Calculated properties

## Al$_3$Li$_3$Mn$_2$O$_8$ (No. 166)
r2SCAN+U results
maximum local magnetic moment: 4.12 μB
magnetisation μ$_{0M}$: 0.00 T
magnetic energy difference ΔE = E$_{other}$ − E$_{FM}$ (lowest-energy other order): -86 meV per magnetic atom

## Cs$_2$F$_5$GdHNa (No. 38)
r²SCAN results
remark: the magnetic order is undecided
maximum local magnetic moment: 6.83 μB
magnetisation μ$_{0M}$: 0.43 T
magnetic energy difference ΔE = E$_{other}$ − E$_{FM}$ (lowest-energy other order): 0.0 meV per magnetic atom

## Ni15VSi8O32 (Cm)
r2SCAN+U results
maximum local magnetic moment: 1.71 μB
magnetisation μ$_{0M}$: 0.00 T
magnetic energy difference ΔE = E$_{other}$ − E$_{FM}$ (lowest-energy other order): -16 meV per magnetic atom

## Fe$_2$Pd$_2$Pt (No. 139)
r²SCAN results
maximum local magnetic moment: 3.31 μB
magnetisation μ$_{0M}$: 1.22 T
modulus of the electron spin polarization P(E$_F$): 56 %
magnetic energy difference ΔE = E$_{other}$ − E$_{FM}$ (lowest-energy other order): 18 meV per magnetic atom